DFT results

Task: estimate the PBE result for tetragonal barium lead titanium oxide (BaPbTi<sub>2</sub>O<sub>6</sub>) (No. 99).
Answer: static dielectric constant ε<sub>0</sub> 41.2

In experiments on HfO2 (phase not stated), the static permittivity is 25 (gate dielectric).
Task: estimate the PBEsol result for tetragonal HfO<sub>2</sub> ([001], [100] shear strain component = +3%).
Answer: static dielectric constant ε<sub>0</sub> 54.9

Task: estimate the PBE result for defect chalcopyrite ZnGa2Se4 (I-4) (+3% biaxial strain in the (001) plane) (remark: doubtful).
Answer: static dielectric constant ε<sub>0</sub> 11.3

Q: What does PBEsol give for Mg2GeO4 (Fd-3m)?
A: The static dielectric constant ε<sub>0</sub> is 8.4.

Q: What does PBEsol give for rhombohedral ordered AlP<sub>0.5</sub>As<sub>0.5</sub> (No. 160) (biaxially strained by -2.4% in the (0001) plane)?
A: The static dielectric constant ε<sub>0</sub> is 10.8.

As measured, YAlO3 (Pnma) has a static permittivity of 16 (300 K, at 10 GHz).
Task: estimate the PBEsol result for YAlO3 (R32).
Answer: static dielectric constant ε<sub>0</sub> 18.0

Task: estimate the PBE result for tetragonal AlBN<sub>2</sub> (No. 115) (under biaxial strain of +2% in the (100) plane, other dimensions fixed).
Answer: static dielectric constant ε<sub>0</sub> 11.7

Task: estimate the r2SCAN result for MgCdSe2 (R3m).
Answer: static dielectric constant ε<sub>0</sub> 8.1

Task: estimate the r2SCAN result for cubic perovskite CsZnF<sub>3</sub>.
Answer: static dielectric constant ε<sub>0</sub> 9.6

As measured, unstrained SiC (4H, P63mc) has a static permittivity of 9.76.
Q: What does PBEsol give for 4H-SiC (No. 186) (under biaxial strain of +2% in the (11-20) plane, other dimensions fixed)?
A: The static dielectric constant ε<sub>0</sub> is 10.8.

Q: What does PBE give for rhombohedral magnesium zirconium oxide (MgZrO<sub>3</sub>) (No. 161)?
A: The static dielectric constant ε<sub>0</sub> is 20.4.

Task: estimate the PBE result for rhombohedral ordered LuGa<sub>0.5</sub>Al<sub>0.5</sub>O<sub>3</sub> (No. 146).
Answer: static dielectric constant ε<sub>0</sub> 15.6